DFT results

the reaction CH2CHCHCHO* + O* → CH2CHCHCO* + OH* on the Ru(0001) surface was studied in rev-vdW-DF2 (remark: not checked against measurements), where its reaction energy E_rxn, non-interacting separate adsorbates equals 0.39 eV.